DFT results

crystal & case & theory & remark & ¹⁷O quadrupolar coupling constant C_Q [MHz] \\
\hline
amorphous InGaZnO4 of low density (5.53 g/cm³) & O atom (bonded to 1 In and 2 Ga; to 2 In and 2 Ga without the defect; 3.96 Å from the defect) at interstitial H (charge -1; as H on metal; nearest metals Zn at 1.7 Å, Ga at 1.8 Å, Zn at 2.2 Å, Ga at 2.9 Å and Ga at 3.1 Å) & HSE06 on r2SCAN geometries & such values missed their lab check; a learned potential made the glass; usually not the lowest form at this charge & 4.79 \\